Computed values

Crystal; Space group; Case; Method; D(EF) [states/eV per atom]
Ge2InGaTe5; P3m1; at 3 GPa; r2SCAN+rVV10; 0.303
Ga3SbN4; P3m1; -; LDA; 0.343
NiZn; P-6m2; -; LDA; 0.693
AgLaO₂; P6̄m2, no. 187; -4.5% equibiaxial strain in (0001); PBEsol+D3; 0.028